DFT results

Task: estimate the DFT (r2SCAN) result for a Zn atom (bonded to 4 O; 3.78 Å from the defect) at interstitial H (charge +1; as a hydroxyl; nearest metals Zn at 2.2 Å, Zn at 2.3 Å, Zn at 2.5 Å, Zn at 2.8 Å and Zn at 2.9 Å) in amorphous In-Zn mixed oxide with a molar In-to-Zn ratio of 1:5 (remark: not checked against measurements; a learned potential made the glass; without the cell's charged background, about 0.2 eV higher per unit of positive charge; with the core hole its sign may differ).
Answer: initial-state Zn 1s core-level binding energy shift relative to the Zn average in the defect-free film -0.26 eV and initial-state Zn 1s core-level shift (CLS) from the same atom's binding energy in the pristine structure 0.08 eV

Q: What does DFT (r2SCAN) give for a Zn atom (bonded to 4 O; 3.71 Å from the defect) at an O vacancy (charge 0; the missing O was bonded to 1 In and 2 Zn; nearest metals Zn at 1.7 Å, In at 1.8 Å, Zn at 2.4 Å, In at 3.5 Å and In at 3.5 Å) in amorphous In-Zn mixed oxide with a molar In-to-Zn ratio of 2:1 (remark: not checked against measurements; a learned potential made the glass; includes a lasting rearrangement of the glass; with the core hole its sign may differ)?
A: The initial-state Zn 1s core-level binding energy shift relative to the Zn average in the defect-free film is -0.31 eV and the initial-state Zn 1s core-level shift (CLS) from the same atom's binding energy in the pristine structure is -0.01 eV.

Q: What does DFT (r2SCAN) give for a Zn atom (bonded to 4 O; 2.82 Å from the defect) at interstitial H (charge -1; as H on metal; nearest metals Ga at 1.7 Å, Zn at 2.2 Å, In at 2.2 Å, Zn at 2.8 Å and In at 3.1 Å) in amorphous In-Ga-Zn-O (In:Ga:Zn = 1:1:2) (remark: not checked against measurements; a learned potential made the glass; usually not the lowest form at this charge; without the cell's charged background, about 0.2 eV higher per unit of positive charge; with the core hole its sign may differ)?
A: The initial-state Zn 1s core-level binding energy shift relative to the Zn average in the defect-free film is -0.51 eV and the initial-state Zn 1s core-level shift (CLS) from the same atom's binding energy in the pristine structure is -0.07 eV.

Task: estimate the DFT (r2SCAN) result for a Zn atom (bonded to 4 O; 3.21 Å from the defect) at interstitial H (charge -1; as a hydroxyl; nearest metals Ga at 2.4 Å, Zn at 2.5 Å, Zn at 3.1 Å, Ga at 3.1 Å and Zn at 3.2 Å) in amorphous Ga-Zn oxide (Ga:Zn = 2:1) (remark: not checked against measurements; a learned potential made the glass; it may ionize in a larger cell; metals trap two of the electrons; without the cell's charged background, about 0.2 eV higher per unit of positive charge; with the core hole its sign may differ).
Answer: initial-state Zn 1s core-level binding energy shift relative to the Zn average in the defect-free film -0.20 eV and initial-state Zn 1s core-level shift (CLS) from the same atom's binding energy in the pristine structure -0.03 eV

Q: What does DFT (r2SCAN) give for a Zn atom (bonded to 4 O; 3.37 Å from the defect) at an O vacancy holding one H (charge +1; as H on metal; the missing O was bonded to 3 In and 1 Ga; nearest metals Ga at 1.7 Å, In at 2.4 Å, In at 2.4 Å, In at 2.8 Å and Zn at 3.5 Å) in amorphous In-Ga-Zn-O (In:Ga:Zn = 5:1:6) (remark: not checked against measurements; a learned potential made the glass; without the cell's charged background, about 0.2 eV higher per unit of positive charge; with the core hole its sign may differ)?
A: The initial-state Zn 1s core-level binding energy shift relative to the Zn average in the defect-free film is -0.37 eV and the initial-state Zn 1s core-level shift (CLS) from the same atom's binding energy in the pristine structure is 0.00 eV.

Task: estimate the DFT (r2SCAN) result for a Zn atom (bonded to 4 O; 3.46 Å from the defect) at an O vacancy holding one H (charge +1; as H on metal; the missing O was bonded to 2 In and 2 Zn; nearest metals Zn at 1.8 Å, In at 2.0 Å, In at 2.5 Å, Zn at 2.7 Å and In at 3.5 Å) in amorphous In-Ga-Zn-O (In:Ga:Zn = 2:1:3) (remark: not checked against measurements; a learned potential made the glass; without the cell's charged background, about 0.2 eV higher per unit of positive charge; with the core hole its sign may differ).
Answer: initial-state Zn 1s core-level binding energy shift relative to the Zn average in the defect-free film -0.20 eV and initial-state Zn 1s core-level shift (CLS) from the same atom's binding energy in the pristine structure -0.01 eV

Q: What does DFT (r2SCAN) give for a Zn atom (with a share of the trapped electrons; neighbours O at 1.94, 1.94 and 2.03 Å; nearest metal Ga at 2.36 Å; 5.75 Å from the defect) at interstitial H (charge -1; as a hydroxyl; nearest metals Ga at 2.4 Å, Zn at 2.5 Å, Zn at 2.5 Å, Ga at 2.8 Å and Ga at 3.0 Å) in amorphous Ga-Zn oxide (Ga:Zn = 1:1) (remark: not checked against measurements; a learned potential made the glass; metals trap two of the electrons; without the cell's charged background, about 0.2 eV higher per unit of positive charge; with the core hole its sign may differ)?
A: The initial-state Zn 1s core-level binding energy shift relative to the Zn average in the defect-free film is 0.00 eV and the initial-state Zn 1s core-level shift (CLS) from the same atom's binding energy in the pristine structure is 0.19 eV.

Q: What does DFT (r2SCAN) give for a Zn atom (bonded to 3 O; to 4 O without the defect; 2.11 Å from the defect) at an O vacancy holding one H (charge -1; as H on metal; the missing O was bonded to 1 Ga and 3 Zn; nearest metals Zn at 1.3 Å, Ga at 1.7 Å, Zn at 2.0 Å, Zn at 2.1 Å and Zn at 3.2 Å) in amorphous Ga-Zn mixed oxide with a molar Ga-to-Zn ratio of 1:2 (remark: not checked against measurements; a learned potential made the glass; it may ionize in a larger cell; metals trap two of the electrons, and in HSE06 such forms are almost never as stable as charge +1; without the cell's charged background, about 0.2 eV higher per unit of positive charge; with the core hole its sign may differ)?
A: The initial-state Zn 1s core-level binding energy shift relative to the Zn average in the defect-free film is 0.81 eV and the initial-state Zn 1s core-level shift (CLS) from the same atom's binding energy in the pristine structure is 0.55 eV.